Computed values

cubic BaSnO₃; HSE06; computed band gap 2.51 eV [expt.: band gap 3.1 eV (perovskite)]
ZrSeS₂ in Pm, #6; HSE06; computed band gap 1.32 eV